Simulation summary

r²SCAN predicts that the (10-1) facet of Ba₂Cu(OH)₆ (barium hexahydroxocuprate(II)) [No. 14] (terminated by H over O) has an outer atoms move out from slab middle (H) of -0.05 Å.